Within AM05, Hf5TiZr2O2 (space group I4/mmm) (remark: doubtful: it includes the strain energy of another functional's geometry) is found to have an excess enthalpy over a mechanical mixture of Pm-3m Hf3ZrO and Pm-3m Ti3ZrO of 9.690 meV per atom.